Computed values

1. AlH2(EtCp) adsorbed on Al/Ir-terminated IrAl(110): rev-vdW-DF2 (remark: this method missed its lab check on binding energies; a bond is so stretched that an adsorbate may be little more than its pieces; a pose with a barely broken bond is lower; some starts fell apart, so it may be short-lived) harmonic free energy of adsorption at 10 Pa and 200 °C -1.97 eV, harmonic free energy of adsorption at 10 Pa and 300 °C -1.68 eV, harmonic free energy of adsorption at 10 Pa and 400 °C -1.40 eV
2. Al(C₂H₅)Cl₂ on the Al/Rh-terminated (110) surface of RhAl: RPBE//rev-vdW-DF2 (remark: the same calculation in rev-vdW-DF2 missed its lab check on binding energies) harmonic free energy of adsorption at 10 Pa and 200 °C 0.57 eV, harmonic free energy of adsorption at 10 Pa and 300 °C 0.84 eV, harmonic free energy of adsorption at 10 Pa and 400 °C 1.10 eV
3. AlClF2 adsorbed on Al/Co-terminated CoAl(110): rev-vdW-DF2 (remark: this method missed its lab check on binding energies) harmonic free energy of adsorption at 10 Pa and 200 °C -0.71 eV, harmonic free energy of adsorption at 10 Pa and 300 °C -0.45 eV, harmonic free energy of adsorption at 10 Pa and 400 °C -0.19 eV
4. SiI₃CH₃(ads) on TaSi₂(101̄2) with Si termination: rev-vdW-DF2 (remark: this method missed its lab check on binding energies) harmonic free energy of adsorption at 10 Pa and 200 °C 0.68 eV, harmonic free energy of adsorption at 10 Pa and 300 °C 0.95 eV, harmonic free energy of adsorption at 10 Pa and 400 °C 1.22 eV
5. F adatom on Si-terminated PtSi(011) (b < a < c setting): optB88-vdW//rev-vdW-DF2 (remark: the same calculation in rev-vdW-DF2 missed its lab check on binding energies) harmonic free energy of adsorption at 10 Pa and 200 °C -4.63 eV, harmonic free energy of adsorption at 10 Pa and 300 °C -4.42 eV, harmonic free energy of adsorption at 10 Pa and 400 °C -4.21 eV
6. CH₃CHO(ads) on CoSi₂(111) with Si termination: rev-vdW-DF2 (remark: this method missed its lab check on binding energies) harmonic free energy of adsorption at 10 Pa and 200 °C 0.34 eV, harmonic free energy of adsorption at 10 Pa and 300 °C 0.62 eV, harmonic free energy of adsorption at 10 Pa and 400 °C 0.90 eV
7. SiI₃CH₂CHCH₂ adsorbed on the NiSi (010) facet terminated by nickel and silicon (b axis shortest, c axis longest): rev-vdW-DF2 (remark: this method missed its lab check on binding energies) harmonic free energy of adsorption at 10 Pa and 200 °C -0.75 eV, harmonic free energy of adsorption at 10 Pa and 300 °C -0.41 eV, harmonic free energy of adsorption at 10 Pa and 400 °C -0.08 eV
8. CH₃Br(ads) on Mo₃Si(110) with Si termination: r²SCAN+rVV10//rev-vdW-DF2 (remark: the same calculation in rev-vdW-DF2 missed its lab check on binding energies) harmonic free energy of adsorption at 10 Pa and 200 °C 0.48 eV, harmonic free energy of adsorption at 10 Pa and 300 °C 0.70 eV, harmonic free energy of adsorption at 10 Pa and 400 °C 0.92 eV
9. C₂H₄ on Ru(101̄5): RPBE//rev-vdW-DF2 (remark: the same calculation in rev-vdW-DF2 missed its lab check on binding energies) harmonic free energy of adsorption at 10 Pa and 200 °C 0.09 eV, harmonic free energy of adsorption at 10 Pa and 300 °C 0.33 eV, harmonic free energy of adsorption at 10 Pa and 400 °C 0.57 eV
10. CpH adsorbed on Ni-terminated δ-Ni2Si(100) (axes b < a < c): RPBE//rev-vdW-DF2 (remark: the same calculation in rev-vdW-DF2 missed its lab check on binding energies) harmonic free energy of adsorption at 10 Pa and 200 °C 0.39 eV, harmonic free energy of adsorption at 10 Pa and 300 °C 0.66 eV, harmonic free energy of adsorption at 10 Pa and 400 °C 0.94 eV
11. SiH₃N(CH₃)₂ on Mo(321): optB88-vdW//rev-vdW-DF2 (remark: the same calculation in rev-vdW-DF2 missed its lab check on binding energies; some starts fell apart, so it may be short-lived) harmonic free energy of adsorption at 10 Pa and 200 °C -1.39 eV, harmonic free energy of adsorption at 10 Pa and 300 °C -1.09 eV, harmonic free energy of adsorption at 10 Pa and 400 °C -0.80 eV
12. NH₃ on the Mo/Si-terminated (110) surface of tetragonal MoSi₂: optB88-vdW//rev-vdW-DF2 (remark: the same calculation in rev-vdW-DF2 missed its lab check on binding energies) harmonic free energy of adsorption at 10 Pa and 200 °C -0.05 eV, harmonic free energy of adsorption at 10 Pa and 300 °C 0.17 eV, harmonic free energy of adsorption at 10 Pa and 400 °C 0.38 eV